First-principles data

amorphous Al0.6Sr0.16Ti0.16Hf0.08O1.54; r2SCAN+rVV10 (remark: a learned potential made the glass); density 4.051 g/cm³; Young's modulus 116 GPa; mean coordination of the cations 5.13; mean bond length 2.029 Å; formation energy -3.32 eV/atom
amorphous Hf0.52Nb0.37Ta0.11O2.24; r2SCAN with HSE06's shift (remark: a learned potential made the glass); calculated Tauc gap 4.33 eV; refractive index at 633 nm 2.128
amorphous Sn0.62Si0.26Zn0.12O1.88; r2SCAN+rVV10 (remark: a learned potential made the glass); density 5.268 g/cm³; Young's modulus 89.8 GPa; mean coordination of the cations 5.12; mean bond length 1.966 Å; formation energy -2.01 eV/atom
amorphous Ta52Y37Si11 oxide; r2SCAN+rVV10 (remark: a learned potential made the glass); density 6.573 g/cm³; Young's modulus 105 GPa; mean coordination of the cations 5.96; mean bond length 2.094 Å; formation energy -3.35 eV/atom
amorphous Sb26Te74; r2SCAN with HSE06's shift (remark: a learned potential made the glass); refractive index at 1550 nm 4.923
amorphous Sn0.43In0.36Ge0.21O1.82; r2SCAN+rVV10 (remark: a learned potential made the glass); density 6.274 g/cm³; Young's modulus 104 GPa; mean coordination of the cations 5.57; mean bond length 2.059 Å; formation energy -1.74 eV/atom
amorphous Al52Si30Y18 oxynitride with 13% N; r2SCAN+rVV10 (remark: a learned potential made the glass); density 3.366 g/cm³; Young's modulus 114 GPa; mean coordination of the cations 4.59; mean bond length 1.890 Å; formation energy -2.99 eV/atom
amorphous SiBaAlZrOx (Si:Ba:Al:Zr = 46:22:16:16); r2SCAN with HSE06's shift (remark: a learned potential made the glass); calculated Tauc gap 5.83 eV; refractive index at 633 nm 1.683